DFT results

a-In–Ga–Zn–O with cation ratio In:Ga:Zn = 3:2:1, O atom (bonded to 3 In and 1 Ga; 3.96 Å from the defect) at an O vacancy (charge 0; the missing O was bonded to 3 In; nearest metals In at 1.9 Å, In at 1.9 Å, In at 2.5 Å, In at 3.0 Å and Ga at 3.4 Å); r2SCAN (remark: not checked against measurements; a learned potential made the glass; with the core hole its sign may differ); initial-state O 1s binding-energy shift (relative to its element's mean in the defect-free film): 0.07 eV; initial-state O 1s binding-energy shift (relative to the same atom without the defect): 0.18 eV